Sc2TiGa9 (space group P4/mmm), neutral Ga vacancy (site 1 of 4), 24-atom cell, from the pure elements / PBEsol (remark: doubtful) / defect formation energy: 0.53 eV
orthorhombic CsPbCl3 (space group Pnma), neutral Cl vacancy (site 1 of 2), 40-atom cell / r2SCAN / computed largest energy gap near the Fermi level: 2.020 eV / computed gap between the highest occupied and lowest unoccupied levels: 0.000 eV
InAlS3, Se substituting for S (site 1 of 3) in a sheet, 1 in 24 / LDA / computed largest energy gap near the Fermi level: 1.942 eV / computed gap between the highest occupied and lowest unoccupied levels: 1.942 eV
K2NaNbSe4(001) slab (space group I-42m), 10.9 Å film / PET-MAD-S 1.6 (machine-learned potential) / surface energy γ: 0.29 J/m²
LaNi3Zn2, (110) slab, about 12 Å thick (on the ordered crystal's own axes), with Cu for the outermost Ni / HSE06 / electronic DOS in a window of about ±0.2 eV centered on the Fermi energy: 0.286 states/eV per atom
ScRuGa5 (space group P4/mmm), Lu substituting for Sc, 1 in 4 / PBEsol / electronic DOS in a window of about ±0.4 eV centered on the Fermi energy: 0.362 states/eV per atom
Be26AsTe27 (space group F-43m) / WC (remark: doubtful) / largest atomic spin magnetic moment: 0.000 Bohr magnetons
BaPbHf2O6 (space group Imm2), N substituting for O (site 1 of 3), 1 in 18 / PBEsol / total spin moment m_s of the cell: 1 Bohr magnetons / largest atomic spin magnetic moment: 0.574 Bohr magnetons
AuCu3Sn2Bi2 (space group P3m1) / r2SCAN+SOC / electronic DOS in a window of about ±0.4 eV centered on the Fermi energy: 0.403 states/eV per atom
B2 VRu(110) slab, 10.5 Å film / PET-OMat-S (machine-learned potential) / surface energy γ: 2.19 J/m²
TaZn3(10-10) slab (space group P63/mmc), 11.9 Å film / HSE06 / computed band-gap energy: 0.00 eV
LiAgMoO4(100) slab (space group I-4), 12.6 Å film / PBEsol / surface energy γ: 0.27 J/m²
HfFeGe(001) slab (space group P4/nmm), 12.4 Å film / HSE06 / computed band-gap energy: 0.00 eV
FeCo5Al4 (space group P4/mmm) / r2SCAN / electronic DOS in a window of about ±0.2 eV centered on the Fermi energy: 0.264 states/eV per atom / spin polarization around the Fermi energy: 34.50 % / shear modulus (VRH average): 66.63 GPa / VRH Young's modulus: 175.6 GPa / C11: 254.3 GPa / C12: 81.11 GPa
CrRu2(100) slab (space group C2/m), 4.6 Å film / HSE06 (remark: doubtful: it includes the strain energy of another functional's geometry) / surface energy γ: 3.02 J/m²
rock-salt ZnO (space group Fm-3m), As substituting for Zn, 1 in 16 / r2SCAN / a-axis length: 4.344 Å / ⟨d⟩ from the doped site to its 6 NNs: 2.211 Å / atomic volume change ΔΩ/Ω_0: 4.778 %
LaAuAs (space group P3m1) / PET-OMAD-S (machine-learned potential) / incompressibility: 85 GPa
chalcopyrite BeSiAs2 (space group I-42d) / r2SCAN / formation energy per atom: -0.30 eV per atom
BaAu3Ge (space group P4/nmm) / r2SCAN / incompressibility: 75 GPa
NbCoAl (space group Pnma), (100) surface, 9.0 Å film / HSE06 / computed band-gap energy: 0.00 eV
Au3Ag2In (space group P2/m) / PBEsol / atomic volume: 17.5 A^3/atom
Zr3ZnIn2 (space group P4/mmm) / MACE-MPA-0 (machine-learned potential) (remark: without LO-TO splitting) / highest Γ-point phonon frequency: 178 1/cm
VSnS2Se2 (space group P2/m), 2D sheet, 2 layers / vdW-DF-C09 (remark: doubtful: the cells may differ in a second way, such as a distortion that only some of them made, so their differences needn't come from the stated change) / net spin moment: 0.11 μ_B/atom
Hf5MoRu4(110) slab (space group P4/mmm), 6.8 Å film / r2SCAN / surface energy γ: 2.58 J/m²